With r2SCAN on HSE06 geometries, we obtain for a complex of Mn replacing Ga and In replacing Ga in GaN (charge +2, spin 1, about C1 symmetry, nucleus: Ga with 4 N at 1.92 to 2.04 Å, 3.24 Å from the atom with the most spin, mean of 2 alike) (remark: the isotropic part lacks core polarization; in a test radical the isotropic part was over 25% off the all-electron value) an A_iso(⁶⁹Ga) of 27.0 MHz and an axial hyperfine coupling constant b of ⁶⁹Ga (with A∥ = a + 2b) of 2.20 MHz. With transition-state theory on HSE06-D3(BJ)//r2SCAN+rVV10, we obtain for the etch step (*C)3Si• + SF6(g) → (*C)3SiF + SF5(g) (the dangling bond taking F from SF6) on 4H-SiC(0001), with one H on each top Si atom (0.98 nm² cell) (remark: this method missed its lab check on barriers; on the hexagonally stacked one of this polytype's two terraces; semilocal DFT tends to lower or remove radicals' barriers) a log10 of the forward rate per vacant site (s⁻¹) from the gas at a reactant partial pressure of 1 Torr and 25 °C of 0.3, a log10 of the forward rate per vacant site (s⁻¹) from the gas at a reactant partial pressure of 1 Torr and 250 °C of 1.7, a log10 of the forward rate per vacant site (s⁻¹) from the gas at a reactant partial pressure of 1 Torr and 600 °C of 2.7, a log10 of the rate constant in s⁻¹ for reaction from the adsorbed state at 25 °C of 8.3 and a log10 of the rate constant in s⁻¹ for reaction from the adsorbed state at 250 °C of 10.5. Calculations on N-substituted ZnTe (F-43m, Te-site dopant fraction 6.25%, dopant concentration 1.1×10²¹ cm⁻³) (non-SOC calculation, ordered array of charge-neutral dopants, undoped r2SCAN+rVV10 cell parameters) with HSE06 on r2SCAN geometries (remark: not checked against measurements) yield a free-hole-to-acceptor ratio p/NA of 1 and a computed host Eg without dopants of 2.283 eV. With HSE06 on r2SCAN geometries, we obtain for an O atom (bonded to 4 In; 2.78 Å from the defect) at an O vacancy holding one H (charge -1; as H on metal; the missing O was bonded to 2 In and 1 Ga; nearest metals In at 1.6 Å, Ga at 1.8 Å, In at 2.2 Å, In at 3.5 Å and In at 3.5 Å) in a-In-Ga-O (cation ratio In:Ga = 2:1) (remark: such values missed their lab check; a learned potential made the glass; it may ionize in a larger cell; metals trap two of the electrons, and in HSE06 such forms are almost never as stable as charge +1; the sign means little, as η is near 1) a ¹⁷O NMR quadrupolar coupling parameter C_Q of 2.41 MHz. With PBEsol on HSE06 geometries, we obtain for Ni replacing Ti in rutile (TiO2) (charge +2, spin 1, about Cs symmetry, nucleus: Ni with 6 O at 1.85 to 1.87 Å, part of the defect, 1.86 Å from the atom with the most spin) (remark: a lower, rearranged state exists; the ground state is unsure; not a gapped ground state in this method) a local spin population from Voronoi analysis of 0.131 electrons. With r²SCAN, we obtain for a Ga atom (bonded to 4 O; 3.43 Å from the defect) (the higher in coupling of 2 such) at interstitial H (charge -1; as a hydroxyl; nearest metals Ga at 2.3 Å, Zn at 2.6 Å, Zn at 2.7 Å, Ga at 2.7 Å and Ga at 3.4 Å) in a-Ga-Zn-O (cation ratio Ga:Zn = 1:5) (remark: such values missed their lab check; a learned potential made the glass; metals trap two of the electrons, and in HSE06 such forms are almost never as stable as charge +1) a ⁷¹Ga quadrupole coupling constant (C_Q) of 11.7 MHz and an asymmetry parameter η of the electric field gradient tensor of 0.47. With r²SCAN, we obtain for an O atom (bonded to 3 In and 1 Ga; 3.10 Å from the defect) at an O vacancy (charge 0; the missing O was bonded to 1 In and 2 Zn; nearest metals Zn at 1.7 Å, Zn at 1.8 Å, In at 1.8 Å, In at 3.2 Å and Ga at 3.5 Å) in amorphous In-Ga-Zn oxide (In:Ga:Zn = 3:1:2) (remark: not checked against measurements; a learned potential made the glass; with the core hole its sign may differ) an initial-state chemical shift of the O 1s binding energy from its mean in the defect-free film of 0.32 eV and an initial-state O 1s core-level shift (CLS) from the same atom's binding energy in the pristine structure of -0.09 eV. With r2SCAN+rVV10, we obtain for an isolated slab with 8 metal-atom layers built from bulk P21/c ZrO2 in the (101) orientation (adsorbate density 3 H2O/42 Å² on each face) (remark: not checked against measurements) a diagonal component of the surface stress tensor along the 5.23 Å cell edge (tension positive) of 1.32 N/m, a transverse surface stress (90° to the 5.23 Å cell axis, tensile > 0) of -0.91 N/m and a magnitude of the shear component of the surface stress along the 5.23 Å axis of 0.02 N/m. With optB88-vdW//rev-vdW-DF2, we obtain for NH3* → NH2* + H* on Mo(321) precovered with 3.6 N(CH3)2/nm² (A = 1.11 nm²) (remark: not checked against measurements) a reaction energy at infinite separation of the adsorbed species of -1.31 eV. Calculations on the reaction SiH4* → SiH3* + H* on Si-terminated IrSi(011) (axes b < a < c) precovered with 4.4 PF3 per nm² (A = 1.57 nm²) with optB88-vdW//rev-vdW-DF2 (remark: not checked against measurements; an adsorbed state may be short-lived) yield a reaction energy at infinite separation of the adsorbed species of -0.37 eV. Calculations on silicon–fluorine bond scission in Si(OH)3-F on reaction with OH⁻ under aqueous conditions (plus 4 explicit H2O, etchant conc. 1 M, proceeding associatively) with ωB97M-V/SMD//B3LYP-D4 (remark: this method missed its lab check) yield a Gibbs free energy of association of the separated reactants into the reactant complex at 25 °C of -23.5 kJ/mol, a Gibbs free energy of the first transition state (Si-O bond formation and 2 H transfers) relative to the separated reactants at 25 °C of 22.4 kJ/mol, a Gibbs free energy change for forming the intermediate adduct from the separated reactants at 25 °C of -22.9 kJ/mol, a Gibbs free energy change ΔG on going from the separated reactants to the second TS (Si–F scission) at 25 °C of -9.3 kJ/mol and a G(product complex) − G(separated reactants) at 25 °C of -38.7 kJ/mol. Calculations on an O atom (neighbours Ga at 1.88 Å (which has 5 O), Zn at 1.95 Å (4 O), In at 2.11 Å (6 O); 2.21 Å from the defect) at an O vacancy (charge +2; the missing O was bonded to 1 In and 2 Ga; nearest metals Ga at 2.1 Å, Ga at 2.2 Å, In at 2.8 Å, In at 3.4 Å and In at 3.5 Å) in amorphous oxide with a metal composition of In:Ga:Zn = 3:1:1 (1 eV broadening applied, energy calibrant: measured ZnO peak) with r2SCAN with half a core hole (remark: not checked against measurements; a learned potential made the glass) yield a σ_peak (O K-edge absorption, 1st of 2 peaks) of 0.99 Mb and an O K-edge XAS intensity at the top of peak 2 of 2 (as a cross section) of 0.96 Mb.